{"formula": "gas-phase reaction TeHEt → TeH2 + C2H4", "xc": "r2SCAN-D4//PBE0-D3(BJ)", "remark": "not checked against measurements", "298 K reaction enthalpy [kJ mol⁻¹]": 99.3}
{"formula": "low-density a-InGaZnO4 model with ρ = 5.24 g·cm⁻³", "case": "In atom (with a share of the trapped electrons; neighbours O at 2.17, 2.23, 2.25 and 2.35 Å; nearest metal Ga at 2.70 Å; 1.94 Å from the defect) at an O vacancy (charge 0; the missing O was bonded to 1 In, 1 Ga and 1 Zn; nearest metals Ga at 1.5 Å, In at 1.9 Å, Zn at 3.0 Å, Zn at 3.4 Å and Zn at 3.7 Å)", "xc": "DFT-r2SCAN", "remark": "not checked against measurements; a learned potential made the glass; with the core hole its sign may differ", "initial-state In 1s core-level shift (CLS) from the mean In binding energy in the defect-free film [eV]": 0.63, "In 1s BE shift (initial state only, same atom, defective minus pristine) [eV]": 0.19}
{"formula": "pristine Mo(110)", "case": "C atom (in CO; bonded to O, and to 3 Mo of the surface) of the adsorbed product of the step Ru(dmbd)(CO)3 → Ru(dmbd)(CO)2* + CO* (dmbd = 2,3-dimethylbutadiene), at a coverage of 0.89/nm²", "xc": "RPBE ΔSCF on r2SCAN+rVV10 geometries", "remark": "not checked against measurements; the product may have lower forms", "C 1s XPS chemical shift vs. C bonded to O and Ru in the free Ru(dmbd)(CO)3 molecule, corrected by adding the bare surface's work function [eV]": -3.76}
{"formula": "bare Ru(0001) surface", "case": "reaction AlCl3 → AlCl2* + Cl* at a full inhibitor layer of (dimethylamino)trimethylsilane (bound by SiMe3(NMe2) → SiC5H14N* + ½ H2; 1.9 per nm²), at a gas pressure of 10 Pa, in a 1.57 nm² simulation cell", "xc": "transition-state theory on r2SCAN+rVV10", "remark": "not checked against measurements; from a constrained structure, not a true saddle; the inhibitors move aside, over an unknown barrier; the top may be a constrained point on the way into the layer; with estimated vibrations", "Arrhenius parameter E_a for the rate constant from the adsorbed state at 250 °C [eV]": 1.61, "base-10 logarithm of the Arrhenius A factor for reaction from the adsorbed precursor state in s⁻¹ at 250 °C": 13.5, "log10 of the rate constant from the adsorbed state in s⁻¹ at 250 °C": -2.0, "log10(k_−1/s⁻¹) for the reverse step at 250 °C": -9.3, "log10 of the reactive sticking probability at 250 °C": -5.5}
{"formula": "Cl at the Σ9 (111)/(-1-15)[1-10] asymmetric tilt grain boundary in fcc Cu", "case": "one solute atom per 1.00 nm²", "xc": "RPBE", "remark": "the same calculation in r2SCAN missed its lab check", "E_seg,min (from a bulk Cu substitutional site, negative if bound) [eV]": -0.62}
{"formula": "cation-codoped polar orthorhombic Hf0.5Zr0.5O2 containing Lu (12.5% of cation sites) and Ta (12.5% of cation sites)", "case": "zero stress, single Hf12Zr12Lu4Ta4O64 SQS, homogeneous polarization switching via Pbcm, O ions crossing the cation planes", "xc": "r2SCAN+rVV10", "transition-state cell volume normalized per cation site [Å3]": 32.82, "calculated energy gap (at the transition state) [eV]": 3.96}
{"formula": "reactant complex of the gas-phase abstraction Ru(cymene)(tmm) + OH → Ru(cyclo[C(C(CH3)2)CHCHC(CH3)CHCH])(tmm) + H2O", "case": "doublet; cymene: p-cymene, tmm: trimethylenemethane", "xc": "PW6B95-D3(BJ)//ωB97X-D3(BJ)", "remark": "not checked against measurements", "enthalpy relative to the separated reactants at 298 K [kJ mol⁻¹]": -137.8}
{"formula": "the reaction CH3O* → HCHO* + H* on Al-terminated Al3Ti(110)", "xc": "harmonic transition-state theory on r2SCAN+rVV10//rev-vdW-DF2", "remark": "the same calculation in rev-vdW-DF2 missed its lab check on barriers", "log10 k_fwd (s⁻¹) at 200 °C": -2.3, "log10 k_fwd (s⁻¹) at 300 °C": 0.2, "log10 k_fwd (s⁻¹) at 400 °C": 2.0, "log10(k_rev/s⁻¹) at 300 °C, per site at unit coverages": 8.5}
{"formula": "β-silicon nitride", "sg": "P6_3/m", "case": "silicon-oxygen pair (Si(N)–O(N)), charge -2, C1 symmetry, atom: the defect's O, with 2 Si as neighbours", "xc": "DFT-r2SCAN", "ω_E (stiffest axis, all other atoms clamped) [cm-1]": 951, "middle principal Einstein frequency of the atom with the rest of the lattice held fixed [cm-1]": 529, "Einstein-oscillator wavenumber ν̃_E for one atom vibrating along its axis of smallest force constant in an otherwise rigid lattice [cm-1]": 401}
{"formula": "clean Ti-terminated TiN(111) surface with an adsorbed Ru_5 cluster", "case": "most stable configuration found, no reaction with the surface", "xc": "r2SCAN+rVV10", "remark": "this method missed its lab check; a much lower form may have been missed; a larger cell may hold a lower, longer shape; the program warned about an electronic state; the slab's magnetism may be an artefact", "E_b = [n E_adatom/slab − E_cluster/slab − (n − 1) E_slab]/n [eV]": 0.03, "energy to remove one atom from the cluster as an isolated adatom [eV]": -0.10, "E/atom above the bulk metal [eV]": 0.31, "average binding energy per atom of the supported cluster, free-atom reference (positive = bound) [eV]": 6.36, "fragmentation energy into adsorbed clusters of 3 and 2 atoms [eV]": -0.04}
{"formula": "amorphous indium gallium zinc oxide with an atomic ratio of In:Ga:Zn = 3:1:1", "case": "O atom (bonded to 3 In and 1 Zn; 2.78 Å from the defect) at interstitial H (charge -1; as H on metal; nearest metals In at 1.9 Å, In at 2.0 Å, In at 2.7 Å, Zn at 2.9 Å and In at 3.2 Å)", "xc": "HSE06 on r2SCAN geometries", "remark": "such values missed their lab check; a learned potential made the glass; usually not the lowest form at this charge; includes a lasting rearrangement of the glass", "¹⁷O C_Q [MHz]": -1.03}
{"formula": "monoclinic ordered Sc0.125Al0.875N", "sg": "Cm", "case": "oxygen-on-nitrogen substitution, chemically ordered alloy, host site 2a with 3 Al/1 Sc coordination, d_avg = 1.92 Å, Δμ = 0 relative to the pure elements", "xc": "rev-vdW-DF2 with HSE06 band edges", "remark": "not checked against measurements", "formation energy (E_F = E_g/2) [eV]": -2.72, "ground-state defect charge for E_F − E_V = E_g/2 [e]": 1}
{"formula": "(100)-(2×1) Si0.5Ge0.5 with one H on each dimer atom", "case": "etch step H(g) → H (on the site's own Si), with the surface's Ge-Si parted (the first reaction of H• near the Si-Ge dimer bond of (*Ge)2(*GeH)SiH), initial first coordination shell of one Si: H at 1.49 Å and Ge at 2.38, 2.39, 2.44 Å, in-plane cell area 1.22 nm²", "xc": "HSE06-D3(BJ)//r2SCAN+rVV10", "remark": "not checked against measurements; one random arrangement of the alloy", "reaction energy ΔE_r from the isolated reactants to the product [eV]": -1.12}
{"formula": "gaseous WFCl4⁻", "case": "triplet, anion of: tetrachlorofluorotungsten", "xc": "B2GP-PLYP-D3(BJ)//ωB97X-D3(BJ)", "remark": "the singlet is spin-contaminated, so the true gap is probably about twice this", "singlet–triplet electronic energy gap (E_S − E_T) [eV]": 0.31}
{"formula": "rutile titanium dioxide", "sg": "P4_2/mnm", "case": "copper-on-titanium substitution, charge -1, spin 1, about D2h symmetry, nucleus: Ti with 6 O at 1.90 to 1.99 Å, 2.92 Å from the atom with the most spin, mean of 2 alike", "xc": "DFT-HSE06", "remark": "hardly checked against measurements for such a metal", "⁴⁷Ti hyperfine matrix eigenvalue with the smallest absolute value [MHz]": 0.69, "⁴⁷Ti principal hyperfine coupling constant (intermediate in magnitude) [MHz]": 0.76, "⁴⁷Ti hyperfine matrix eigenvalue with the largest absolute value [MHz]": 1.23, "core correction A_1c to the isotropic ⁴⁷Ti HFCC [MHz]": -0.24}
{"formula": "wz-GaN with a cation-site Gd concentration of 25%", "case": "cell and ions relaxed to zero stress, one Ga36Gd12N48 SQS cell, single ferroelectric domain", "xc": "DFT-HSE06", "remark": "not checked against measurements", "e33 [C/m²]": 1.40, "e31 [C/m²]": -0.59, "e15 [C/m²]": -0.33, "effective piezoelectric stress coefficient e31,f of a clamped film [C/m²]": -1.20}
{"formula": "dimer-reconstructed Si(100)-(2×1) surface with each dimer atom capped by one Br", "case": "etch step (*Si)2(*SiBr)SiBr + H(g) → Si-H-Si, with the radical bridging the two atoms whose bond has parted (H• breaking the Si-Si back bond), surface unit cell of 1.18 nm²", "xc": "r2SCAN+rVV10", "remark": "the saddle covers only a later part of the step", "ΔE_ZPE for the forward barrier, taken from the beginning of the path [eV]": -0.01, "ZPE correction to the transition-state energy (vs. separated reactants) [eV]": 0.15}
{"formula": "isolated neutral Si–Se atom pair", "case": "zero of energy at infinitely separated atoms, lowest electronic state obtained", "xc": "scalar-relativistic LDA", "remark": "not checked against measurements", "interaction energy ΔE_int at 0.5 Å [eV]": 960.3, "interaction energy ΔE_int at 0.6 Å [eV]": 545.1, "interaction energy ΔE_int at 0.7 Å [eV]": 313.0, "interaction energy ΔE_int at 0.8 Å [eV]": 189.7, "interaction energy ΔE_int at 0.9 Å [eV]": 120.8, "interaction energy ΔE_int at 1 Å [eV]": 78.96}
{"formula": "amorphous InZnO_x (In/Zn = 1/3)", "case": "O atom (bonded to 2 In and 2 Zn; 2.77 Å from the defect) at an O vacancy holding two H (charge +2; as one H on metal and a hydroxyl; the missing O was bonded to 2 In and 2 Zn; nearest metals Zn at 1.8 Å, Zn at 2.3 Å, In at 2.5 Å, In at 2.6 Å and Zn at 2.8 Å)", "xc": "DFT-r2SCAN", "remark": "such values missed their lab check; a learned potential made the glass", "¹⁷O C_Q [MHz]": 4.08, "electric-field-gradient (EFG) asymmetry η": 0.36}
{"formula": "amorphous In-Ga oxide (In:Ga = 1:1)", "case": "O atom (bonded to 3 In and 1 Ga at 1.84 to 2.23 Å), defect-free, quenched sample 3", "xc": "LAK on r2SCAN geometries", "remark": "such values missed their lab check; a learned potential made the glass", "¹⁷O C_Q [MHz]": -2.40}
{"formula": "Al0.25Ga0.75N/GaN(0001) with the Al0.25Ga0.75N coherently strained to the substrate", "case": "mean line of the regular N atoms inside the Al0.25Ga0.75N in a stack", "xc": "r2SCAN ΔSCF on HSE06 geometries", "remark": "one small model of the interface; the alloy is an ordered stand-in; includes this model's interface dipole", "N 1s CEBE relative to E_v of GaN, calibrated using a single measured line [eV]": 395.66}
{"formula": "a-HfO2 (6.7 OH/nm²)", "case": "reaction O-H* + HfCp(NMe2)3 → O-Hf(C5H5)(NMe2)2* + HNMe2 (HfCp(NMe2)3 = (cyclopentadienyl)tris(dimethylamido)hafnium) at a full inhibitor layer of bis(dimethylamino)dimethylsilane (bound by SiMe2(NMe2)2 + H* → SiC4H12N* + C2H7N; 1.7 per nm²), at a gas pressure of 10 Pa, in a 1.19 nm² simulation cell", "xc": "transition-state theory on rev-vdW-DF2//r2SCAN+rVV10", "remark": "not checked against measurements; a product has no bond to the surface, and might desorb; a surface atom is drawn up, over an unknown barrier; one patch of a glass that a learned potential made; with estimated vibrations", "log₁₀ of the net reaction rate per surface site (s⁻¹) at 150 °C, side reactions ignored": -25.4, "log₁₀ of the net reaction rate per surface site (s⁻¹) at 250 °C, side reactions ignored": -22.0, "log₁₀ of the net reaction rate per surface site (s⁻¹) at 350 °C, side reactions ignored": -19.6}
{"formula": "dissociative electron capture by Si(NSi2H6) to form Si + NSi2H6⁻ in the gas phase", "xc": "B2GP-PLYP-D3(BJ)//ωB97X-D3(BJ)", "remark": "not checked against measurements", "minimum energy thermochemically required for the reaction at 0 K [eV]": 1.64}
{"formula": "tetragonal zirconia", "sg": "P4_2/nmc", "case": "aluminum-on-zirconium substitution", "xc": "r2SCAN with HSE06 band edges", "remark": "this method missed its lab check on levels", "zero-phonon line energy E_ZPL for capture of an electron by the defect with charge 0 [eV]": 4.70, "Franck–Condon relaxation energy on electron trapping by the 0 charge state [eV]": 1.78, "average phonon energy for electron capture in charge state 0 [meV]": 51, "HR factor S, lower limit (e⁻ capture, charge state 0)": 35.1, "classical barrier for nonradiative electron capture in the 0 charge state [eV]": 1.19, "luminescence band width at 300 K for capture of an electron by the defect with charge 0 [eV]": 0.82}
{"formula": "interstitial Na in amorphous Ta3N5", "case": "charge state +1, E_F at midgap, averaged over the lowest-energy site of each cell", "xc": "DD-PBE0 on r2SCAN geometries", "remark": "not checked against measurements; a learned potential made the glass", "solution energy with a gas-phase Na atom as reference [eV]": -3.46}
{"formula": "non-crystalline Ga2O3", "case": "Ga atom (bonded to 4 O; to 5 O without the defect; 3.10 Å from the defect) at interstitial H (charge -1; as a hydroxyl; nearest metals Ga at 2.0 Å, Ga at 2.5 Å, Ga at 2.5 Å, Ga at 3.1 Å and Ga at 3.7 Å)", "xc": "HSE06 on r2SCAN geometries", "remark": "such values missed their lab check; a learned potential made the glass; metals trap two of the electrons, and in HSE06 such forms are almost never as stable as charge +1", "C_Q(⁷¹Ga) [MHz]": 21.8}
{"formula": "isolated neutral Nb–Bi atom pair", "case": "lowest-energy electronic solution found", "xc": "scalar-relativistic r2SCAN", "E(next) − E(lowest) for the electron configurations found at R = 2 Å [eV]": 0.10, "E(next) − E(lowest) for the electron configurations found at R = 2.2 Å [eV]": 0.56, "E(next) − E(lowest) for the electron configurations found at R = 2.4 Å [eV]": 0.61}
{"formula": "a free-standing (101) film of 6 cation layers cut from tetragonal (P42/nmc) ZrO2", "case": "indexed on a 3.6 × 3.6 × 5.2 Å cell, bare, doped with 1 Sr for Zr and 1 O vacancy per 45 Å² cell, dopants in the middle layers", "xc": "r2SCAN+rVV10", "remark": "not checked against measurements; the doped film is only metastable; the k-mesh can miss a band edge", "ionisation energy I measured to the upper of the slab's two vacuum levels [eV]": 7.17, "IE (lower-E_vac face) [eV]": 7.02, "electron affinity (E_vac − E_C), higher-E_vac face [eV]": 2.84, "electron affinity relative to the lower of the film's two vacuum levels [eV]": 2.69, "calculated energy gap (counting any surface states) [eV]": 4.33}
{"formula": "a-MoO3 with 4.1 OH/nm² (Mo native oxide model)", "case": "reaction O-H* + hexyne → O-(hexyne·H)* (hexyne = 3-hexyne), at a gas pressure of 10 Pa, in a 1.46 nm² simulation cell", "xc": "transition-state theory on optB88-vdW//r2SCAN+rVV10", "remark": "r2SCAN+rVV10 missed its lab check on sticking probabilities; a structure isn't fully relaxed; one patch of a glass that a learned potential made; the product can fall back, so it assumes a further step that takes 1 s", "log₁₀ of the net reaction rate per surface site (s⁻¹) at 150 °C, side reactions ignored": -0.9, "log₁₀ of the net reaction rate per surface site (s⁻¹) at 250 °C, side reactions ignored": -0.9, "log₁₀ of the net reaction rate per surface site (s⁻¹) at 350 °C, side reactions ignored": -0.9, "log₁₀ of the net reaction rate per surface site (s⁻¹) at 450 °C, side reactions ignored": -2.3}
{"formula": "the gas-phase reaction Zn(SiH3)Cl → Zn(SiH3) + Cl", "xc": "PBE0-D3(BJ)", "length of the Zn-Cl bond to the dissociating ligand before dissociation [angstrom]": 2.099, "total Wiberg-Mayer bond index to the leaving ligand": 0.38, "reciprocal of the compliance constant of the bond that breaks [N/m]": 236, "Q_Bader(L), L = leaving ligand, reactant geometry [e]": -0.61, "electronic dissociation energy to unrelaxed fragments [kJ mol⁻¹]": 455}
{"formula": "SiHCl2* → SiHCl* + Cl* step on the Si-terminated PtSi(011) slab (axes b < a < c)", "xc": "harmonic transition-state theory on optB88-vdW//rev-vdW-DF2", "remark": "the same calculation in rev-vdW-DF2 missed its lab check on barriers; no saddle was found on the path", "log10 k_fwd (s⁻¹) at 200 °C": 9.4, "log10 k_fwd (s⁻¹) at 300 °C": 10.1, "log10 k_fwd (s⁻¹) at 400 °C": 10.6, "log10(k_rev/s⁻¹) at 300 °C, per site at unit coverages": 7.7}
{"formula": "the reaction TaI5* + AlH3* → AlH3I* + TaI4* on Al-terminated Al3Ta(110)", "xc": "harmonic transition-state theory on rev-vdW-DF2", "remark": "this method missed its lab check on barriers; further bonds break past the saddle", "log10 of the forward rate constant in s⁻¹ at 200 °C, per site at unit coverages": 7.5, "log10 of the forward rate constant in s⁻¹ at 300 °C, per site at unit coverages": 8.3, "log10 of the forward rate constant in s⁻¹ at 400 °C, per site at unit coverages": 8.9, "log10(k_rev/s⁻¹) at 300 °C, per site at unit coverages": -2.9}